First-principles data

Ga2Sb2TeS3Se2 (space group P1)
functional: WC
remark: doubtful
average electron effective mass: 0.33 m0

LiNbS3 (space group R3c)
functional: MS2
average electron effective mass: 0.62 m0

Sr3NF3 (space group Pm-3m)
functional: LDA
average electron effective mass: 0.39 m0

Sn2SiGeSe6 (space group P21)
functional: mTASK
average electron effective mass: 0.72 m0

BiGaO3 (space group R-3)
functional: rVV10
remark: doubtful: it relaxed to a cell whose proportions differ from the given one's by over 8%
average electron effective mass: 0.96 m0

Al3GaSi2O10 (space group Pnn2)
functional: r²SCAN
average electron effective mass: 0.43 m0

Cu2Ga2STe3 (space group C2)
functional: LDA
remark: doubtful: the gap is so narrow that the bands may be inverted
average electron effective mass: 0.05 m0

Sr4SnSi2GeO12 (space group P1)
functional: r²SCAN+rVV10
average electron effective mass: 0.59 m0

MgGa2As2O7 (space group R32)
functional: TASK
average electron effective mass: 1.65 m0

Mg2Hg2SSe3 (space group P3m1)
functional: mTASK
average electron effective mass: 0.15 m0

CsBeP (space group P-6m2)
functional: r²SCAN
remark: doubtful
average electron effective mass: 0.34 m0

CsLiSe (space group P42/mmc)
functional: mBEEF
average electron effective mass: 0.39 m0

Sr2Ca4TeS5 (space group C2)
functional: PBEsol
remark: doubtful
average electron effective mass: 0.39 m0

Tl2SnMg2Te4 (space group C2/m)
functional: HISS+SOC
remark: doubtful
average electron effective mass: 0.54 m0

Al2SiTe (space group I-42d)
functional: PBEsol
remark: doubtful
average electron effective mass: 0.33 m0

Li2ZnBr4 (space group P-42m)
functional: PBEsol+U+D3(BJ)-ATM
average electron effective mass: 0.33 m0